Calculated properties

kagome Sn2Fe3 (#166) by r²SCAN → elongation of the equilibrium morphology 1, degree of flatness of the equilibrium particle shape 1.06, fraction of the Wulff shape covered by the predominant {hkl} family 46 %, weighted surface energy of the Wulff shape 1.045 J/m2, formation energy of a 5 nm nanoparticle 0.212 eV per atom, particle sphericity from the Wulff construction 0.91
Tm2MnGe4O12 (Cmme) by r2SCAN+U → elongation of the equilibrium morphology 1.03, degree of flatness of the equilibrium particle shape 1.091, fraction of the Wulff shape covered by the predominant {hkl} family 33 %, weighted surface energy of the Wulff shape 1.22 J/m2, formation energy of a 5 nm nanoparticle -2.438 eV per atom, particle sphericity from the Wulff construction 0.94
Ga3Fe (#136) by r2SCAN+rVV10 → elongation of the equilibrium morphology 1, degree of flatness of the equilibrium particle shape 1.042, weighted surface energy of the Wulff shape 1.71 J/m2, formation energy of a 5 nm nanoparticle 0.099 eV per atom, particle sphericity from the Wulff construction 0.94
UB12 (Fm-3m) by r²SCAN → elongation of the equilibrium morphology 1, degree of flatness of the equilibrium particle shape 1, weighted surface energy of the Wulff shape 3.10 J/m2, formation energy of a 5 nm nanoparticle -0.092 eV per atom, particle sphericity from the Wulff construction 0.98, area fraction of {100} facets in the Wulff shape 13.8 %
SnIn2CdAs4 (#121) by r2SCAN+rVV10 → elongation of the equilibrium morphology 1.01, degree of flatness of the equilibrium particle shape 1, weighted surface energy of the Wulff shape 0.717 J/m2, formation energy of a 5 nm nanoparticle -0.110 eV per atom, particle sphericity from the Wulff construction 0.94
In2Si2O7 (#12) by r²SCAN → elongation of the equilibrium morphology 1.12, degree of flatness of the equilibrium particle shape 1.28, fraction of the Wulff shape covered by the predominant {hkl} family 51 %, weighted surface energy of the Wulff shape 1.187 J/m2, formation energy of a 5 nm nanoparticle -2.393 eV per atom, particle sphericity from the Wulff construction 0.90
In11Ac3 (#71) by r2SCAN+rVV10 → elongation of the equilibrium morphology 1.04, degree of flatness of the equilibrium particle shape 1.009, fraction of the Wulff shape covered by the predominant {hkl} family 50 %, weighted surface energy of the Wulff shape 0.73 J/m2, formation energy of a 5 nm nanoparticle -0.318 eV per atom, particle sphericity from the Wulff construction 0.95
Sc7AsS5 (#63) by r2SCAN+rVV10 → elongation of the equilibrium morphology 1.16, degree of flatness of the equilibrium particle shape 1.06, fraction of the Wulff shape covered by the predominant {hkl} family 47 %, weighted surface energy of the Wulff shape 1.05 J/m2, formation energy of a 5 nm nanoparticle -1.753 eV per atom, particle sphericity from the Wulff construction 0.87